First-principles data

| Crystal | Symmetry | Method | Result |
|---|---|---|---|
| monoclinic Cs2Rb2RuO4 | C2/m, no. 12 | DFT (r2SCAN) | volume 23 Å³/atom |
| YAu3 | P63/mmc | DFT (PBE) | volume 20 Å³/atom |
| orthorhombic GeP2S | Pmn21, no. 31 | r2SCAN+rVV10 | formation energy -0.1 eV/atom |
| hexagonal TeO3 | P6322, no. 182 | hybrid DFT (HSE06) | computed least direct gap 2.10 eV |